Simulation summary

At the r2SCAN ΔSCF on r2SCAN+rVV10 geometries level, a surface O atom (bonded to Si, and to C of the adsorbate; level with the adsorbate-free surface's top heavy atom) beside reacted CF2 (turned into CHF2 (with H from the slab, on O)) on (OH + H)/Si(100)-(2×1) (one pair per dimer, all OH on one side of the row) (coverage 0.85 per nm²) (remark: other products may be lower) shows an O 1s core-level binding energy (CLBE, from the surface's pre-adsorption vacuum level, aligned to one measured peak) of 537.04 eV.

At the ωB97M-V//ωB97X-D3(BJ) level, the reaction Ge(NH2)(g) + e⁻ → Ge⁺(g) + NH2⁻(g) + e⁻ (remark: not checked against measurements) shows a reaction threshold energy from thermochemistry at 0 K of 10.61 eV.

At the DD-r2SCAN level, the Hg(Hf) defect in monoclinic HfO2 (net spin 0 μB at charge +2 and 1 μB at charge +1) shows a (2+/+) charge transition level above the VBM of 1.25 eV and a (2+/+) charge transition level below the CBM of 5.33 eV.

At the r2SCAN+rVV10 level, the reaction PhSH → SPh* + H* (by S-H scission; PhSH = benzenethiol) on pristine Ru(0001) (1.01 nm² cell) (remark: not checked against measurements) shows a reaction energy before product desorption, relative to the separated reactants, with the surface annealed of -5.01 eV.